We ran r2SCAN meta-GGA on BaMn3O4 (space group #121) and found that its density is 5.25 g/cm^3, its energy relative to the most stable decomposition products is 94 meV atom⁻¹ and its cohesive energy (E_coh) is 4.96 eV per atom.